Simulation summary

With rVV10, we obtain for HfZrS2Te2 (space group P-3m1) a formation energy of -1.21 eV per atom.
With r²SCAN, we obtain for GaCuO2 (space group C2/m, #12) a mean lattice thermal conductivity at 300 K of 38.65 W/(m K) and a mean lattice thermal conductivity at 300 K with a single isotope of each element of 39.44 W/(m K).
With rVV10, we obtain for WVMo2S8 (space group P-6m2, #187) a lowest optical phonon at the zone centre (negative if imaginary) of 19.37 cm⁻¹.
Calculations on Y5GaN6 (space group P2/m, #10) with PBEsol yield an electron effective mass of 0.18 electron masses.
Calculations on Rh2PtCuAl4 (space group R-3m) with HSE06 yield a density of states within about 0.2 eV of the Fermi level of 0.169 states/eV per atom, a shear modulus (Hill average) of 75.68 GPa, a Young's modulus (Hill average) of 200.4 GPa, an elastic constant C11 of 321.5 GPa, an elastic constant C12 of 133.7 GPa and an elastic constant C13 of 114.7 GPa.
With MACE-MPA-0 (machine-learned potential), we obtain for Rb3Al2GaBi3H3 (space group R3, #146) a bulk modulus of 21 GPa.
Calculations on Cu3Ag (space group P-6m2, #187) with EAM (force field) yield a shear modulus (Hill average) of 23.27 GPa, a Young's modulus (Hill average) of 65.39 GPa, an elastic constant C11 of 138.8 GPa, an elastic constant C12 of 106.6 GPa, an elastic constant C13 of 86.44 GPa and an elastic constant C33 of 206.0 GPa.
Calculations on GeMo3C3Sn (space group Amm2) with LDA (remark: doubtful: it includes the strain energy of another functional's geometry) yield a formation energy of 0.60 eV per atom.
Calculations on Lu3AlC (space group Pm-3m, #221) (same cell size and shape as Y3AlC) with HSEsol yield a density of states within about 0.2 eV of the Fermi level of 0.097 states/eV per atom.
With PBEsol, we obtain for L21 MnCo2Si ((001) plane strained biaxially by +0.5%) a density of states within about 0.2 eV of the Fermi level of 0.306 states/eV per atom, a mean Fermi velocity of 5.059 10⁵ m/s, a spin polarisation near the Fermi level of 98.40 %, a largest spin moment on one atom of 2.917 μB, an energy relative to the unstrained cell of 0.499 meV/atom and a mean in-plane stress, positive in tension of 1.538 GPa. In the lab, unstrained MnCo2Si (L21, Fm-3m) shows an ordered moment of 3.6 μB (for Mn).
Calculations on Ag3SbTe3 (space group R3c) with r²SCAN yield an electron effective mass of 0.33 electron masses.
With SCAN+rVV10, we obtain for Sr2HfZrO6 (space group Cm, #8) an electron effective mass of 0.48 electron masses.
With r²SCAN, we obtain for SrCaB4C4 (space group I422, #97) a mean lattice thermal conductivity at 300 K of 21.45 W/(m K), a lattice thermal conductivity across the c axis at 300 K of 27.58 W/(m K) and a mean lattice thermal conductivity at 300 K with a single isotope of each element of 23.70 W/(m K).
With LDA, we obtain for RbLi2BiBr3Cl3 (space group P1, #1) ((100) plane strained biaxially by -0.5%) a computed smallest direct gap of 3.495 eV.
With MACE-MPA-0 (machine-learned potential), we obtain for V4Fe3Co3Al2 (space group I4/mmm, #139) a bulk modulus of 172 GPa.
With r²SCAN+rVV10, we obtain for ordered Mg0.2Zn0.8Se (space group I-4m2, #119) a volume of 23.1 Å³ per atom.